Computed values

compound, symmetry, system, method, remark, result
InGaZnO4, #10, "O-site Se, cation-ordered cell, O site with 1 Ga + 3 In neighbours and average bond length 2.15 Å, M = 0 μB at charge +4, M = 1 μB at charge +3", r2SCAN meta-GGA, it has rearranged away from the named sites; one charge is never the lowest (negative U); an unsure charge correction, mass-weighted structural difference ΔQ = (Σ mi ΔR_i²)^½ between charge states +4 and +3 5.81 amu^½ Å; maximum atomic displacement between charge states +4 and +3 0.44 Å
reaction TeOBr(g) + e⁻ → TeO⁻(g) + Br(g), -, -, ωB97M-V//ωB97X-D3(BJ), not checked against measurements, thermodynamic energy threshold E_thr at 0 K 0.22 eV
amorphous HfO2 with 6.7 OH/nm², -, "H2O adsorbed on a full inhibitor layer of bis(dimethylamino)dimethylsilane (bound by SiMe2(NMe2)2 + H* → SiC4H12N* + C2H7N; 1.7 per nm²), in-plane cell area 1.19 nm²", transition-state theory on ωB97M-V//r2SCAN+rVV10, r2SCAN+rVV10 missed its lab check on layers' densities and losses; one patch of a glass that a learned potential made, "activation energy for molecular desorption from the Arrhenius equation at 250 °C 0.48 eV; 150 °C rate constant for desorption as the intact molecule, as log10(k/s⁻¹) 10.0; 250 °C rate constant for desorption as the intact molecule, as log10(k/s⁻¹) 11.1; 350 °C rate constant for desorption as the intact molecule, as log10(k/s⁻¹) 11.8; 450 °C rate constant for desorption as the intact molecule, as log10(k/s⁻¹) 12.3"
amorphous MoO3 with 4.1 OH per nm² (a model of molybdenum's native oxide), -, "reaction pyridine → C5H5N(H)* (in which the surface's O-H bond parts, with what it took from the surface in brackets), 1.46 nm² cell", ωB97M-V//r2SCAN+rVV10, not checked against measurements; one patch of a glass that a learned potential made; other bonds change too, energy change of reaction from isolated reactants to adsorbed products -1.75 eV
interstitial O in a stack of amorphous HfO2 between TaN(001) electrodes, -, "1.9 Å from the electrode's outer plane at interface 2, 8.0×10¹³ per cm²", GGA-PBEsol, one site in one model; includes a wider rearrangement of the stack; not checked against measurements, "defect formation energy at the electrode Fermi level, referenced to O2 molecules -4.37 eV"
bare C54-TiSi2(001), -, "tetrakis(dimethylamido)hafnium adsorbed on a full inhibitor layer of pyridine (bound by pyridine → C5H4N* + H*; 3.8 per nm²), 1.57 nm² cell", rev-vdW-DF2//r2SCAN+rVV10, not checked against measurements; the slab has a lower form, molecular ΔE_ads (negative for binding) -0.60 eV
O-vacancy defect in an a-In-Zn-O film composition of In:Zn = 5:1 (atomic), -, "number of atoms: 174, sample index: 6", HSE06 hybrid DFT, a learned potential made the glass; not checked against measurements, "long-range migration barrier from the lowest-energy site, charge state +2 1.27 eV"
gas-phase dissociative ionization e⁻ + InMe2Br → InMeBr + CH3⁺ + 2 e⁻, -, -, PBE0-D3(BJ)//ωB97X-D3(BJ), not checked against measurements, thermodynamic energy threshold E_thr at 0 K 12.53 eV
Y2O3 (amorphous), -, "reaction Y-O + HF → Y-F + H-O of one molecule with one Y-O bond, at one 2.25 Å bond picked as typical, with the attacked Y bonded to 6 O, and the leaving O to 4 Y at angles of 97°, 100° and 149° to the bond, in the product", r2SCAN+rVV10, a learned potential made the glass; other bonds change too; the molecule falls apart with no barrier; the attacked bond doesn't fully break, attacked-Y Bader charge 2.22 e; atoms-in-molecules (AIM) net charge of the leaving oxygen -1.42 e; AIM charge on the fluorine atom from the reactant molecule -0.84 e; Bader charge q(H) of the transferred atom 0.60 e
gas-phase dissociation Pd(allyl)(NH2) → Pd(allyl) + NH2, -, -, CCSD(T)//ωB97X-D3(BJ), not checked against measurements, bond dissociation energy (BDE) at 0 K 3.13 eV
bare Cu(111), -, "ordered monolayer of the carboxylic acid C3H6O2 (R-COOH → RCOO* + ½ H2, R = ethyl), 3.64 molecules per nm², 1 per cell", rev-vdW-DF2, not checked against measurements, grafting energy per molecule from the vapour onto the ungrafted surface (favourable when negative) -0.70 eV; area-normalised energy of reaction between the uncoated substrate and the vapour (negative when exothermic) -2.5 eV/nm²; bare-substrate work function 5.07 eV
TaB, #63, -, r2SCAN+SOC + Boltzmann transport, the same calculation in r2SCAN missed its lab check, "ρph along the a axis at 373 K 19.4 uOhm cm; phonon-limited electrical resistivity along b at 373 K 13.2 uOhm cm; ρph along the c axis at 373 K 13.2 uOhm cm; ρph,avg at 373 K (average over directions) 14.8 uOhm cm"
the gas-phase ion-pair formation e⁻ + Hnacnac → CH3NC(CH3)CHCCH3⁺ (rearranged) + NHMe⁻ + e⁻, -, "parent molecule: N,N'-dimethyl-2,4-pentanediimine (enamine)", B2GP-PLYP-D3(BJ)//ωB97X-D3(BJ), not checked against measurements, thermodynamic energy threshold E_thr at 0 K 9.10 eV
CH2C(C)CH2* → CH2CC* + CH2* on Al-terminated Al3Ta(110), -, -, rev-vdW-DF2, not checked against measurements, "surface reaction energy ΔE, each adsorbate in its own cell 0.59 eV"
"Cl adsorbed on clean Ag(111), coverage 1.2 nm⁻²", -, 0.86 nm² slab cell, r2SCAN+rVV10, this method missed its lab check on level shifts, surface work function 4.88 eV; change in work function from the unmodified surface 0.37 eV
cleavage of the Si–C bond in Si(CH2SiH3)2(OH)-CH2SiH3 (model cluster for SiC or SiCO) by aqueous OH⁻, -, "associative attack at 1 molar etchant, with 3 more water molecules included explicitly", LC-ωPBE-D3(BJ)/SMD//B3LYP-D4, this method missed its lab check; the change with temperature is unreliable, decadic logarithm of the Eyring–Polanyi rate per bond in s⁻¹ at 80 °C with etchant at 1 mol dm⁻³ -8.6
clean TiO2 anatase (101), -, "ordered monolayer of the amine C6H7N (R-NH2 → RNH2*, R = phenyl), molecules packed at 2.58 per nm², 1 to a cell", rev-vdW-DF2, this kind of calculation missed its lab check; such changes were mostly too negative, "work function shift relative to the uncoated surface, from the vacuum potential step in the absence of band bending -1.48 eV"
gas-phase reaction Sn(iBu)4 → SnH(iBu)3 + Me2C=CH2, -, -, r2SCAN-D4//PBE0-D3(BJ), not checked against measurements, one-step activation enthalpy at 298 K 265.7 kJ/mol
a-Si3N4 surface bearing 4.3 NH2 groups and 4.3 NH groups per nm², -, "MoCl5 adsorbed on a full inhibitor layer of 2,2,6,6-tetramethyl-3,5-heptanedione (enol) (bound by Hthd + NH2* → C11H19O2* + NH3; 1.7 per nm²), in-plane cell area 1.16 nm²", rev-vdW-DF2//r2SCAN+rVV10, not checked against measurements; its electronic state is in doubt; one patch of a glass that a learned potential made; the slab has a lower form, molecular ΔE_ads (negative for binding) -0.70 eV
α-cristobalite SiO2(101) with 4.9 Q³ silanols/nm², -, "C atom (in C13H17Hf; bonded to H, 2 C and Hf; one of 8 alike) of the adsorbed product of the step O-H* + Hf(MeCp)2Me(OMe) → O-Hf(MeCp)2Me* + MeOH, at a coverage of 0.61/nm²", r2SCAN ΔSCF on r2SCAN+rVV10 geometries, "its lab check passed, but had no case like this; the product may have lower forms", carbon 1s ionisation energy referred to the adsorbate-free surface's vacuum level after calibration against a single measured line 290.01 eV
"amorphous multicomponent oxide with In, Ga and Zn cations in a mole ratio of 1:2:1", -, "O atom (bonded to 1 Ga and 2 Zn; 2.99 Å from the defect) at interstitial H (charge -1; as a hydroxyl; nearest metals Ga at 2.5 Å, Ga at 2.6 Å, Ga at 2.9 Å, Ga at 3.0 Å and Zn at 3.2 Å)", LAK on r2SCAN geometries, "such values missed their lab check; a learned potential made the glass; metals trap two of the electrons, and in HSE06 such forms are almost never as stable as charge +1", electric quadrupole coupling constant C_Q of the O-17 nucleus 5.16 MHz
gaseous La(SH)2, -, name: bis(sulfanyl)lanthanum, ωB97X-D3(BJ), -, distance between the central La atom and a coordinating S atom 2.657 Å; θ(S–La–S) 112 deg
4H-SiC, -, "Si-site vacancy adjacent to C-site Cl, 4H polytype, charge 0, spin 1/2, on the hexagonal site of C and the quasi-cubic site of Si, about C1 symmetry, nucleus: Si with 4 C at 1.83 to 1.90 Å, 1.83 Å from the atom with the most spin", r2SCAN on HSE06 geometries, -, atomic spin population (Voronoi partitioning) 0.004 electrons
"Si-doped t-HfO2 (P42/nmc) with 6.25% cation substitution and 1.56% of O sites vacant, the vacancies left uncompensated", -, "fully relaxed, single Hf30Si2O63 SQS", GGA-PBEsol, "not checked against measurements; the tetragonal cell is distorted, and is tetragonal only on average", average ion-clamped dielectric constant ε∞ 5.23